Simulation summary

When an O atom (bonded to 2 Ga and 1 Zn; 3.03 Å from the defect) at an O vacancy (charge 0; the missing O was bonded to 2 Ga and 1 Zn; nearest metals Ga at 1.3 Å, Ga at 1.7 Å, Zn at 2.3 Å, Ga at 3.1 Å and Zn at 3.1 Å) in amorphous InGaZnO_x (In/Ga/Zn molar ratio 1/3/6) is calculated with LAK on r2SCAN geometries (remark: such values missed their lab check; a learned potential made the glass), the C_Q(¹⁷O) is 5.08 MHz.
We ran LAK on r2SCAN geometries on an O atom (bonded to 2 In and 1 Ga; 3.15 Å from the defect) at an O vacancy (charge 0; the missing O was bonded to 2 In, 1 Ga and 1 Zn; nearest metals Zn at 1.8 Å, In at 1.9 Å, In at 2.7 Å, Ga at 3.3 Å and Ga at 3.5 Å) in InGaZnO<sub>4</sub> (amorphous, quench rate = 270 K/ps) (remark: such values missed their lab check; a learned potential made the glass; includes a lasting rearrangement of the glass) and found that its C_Q(¹⁷O) is 5.11 MHz.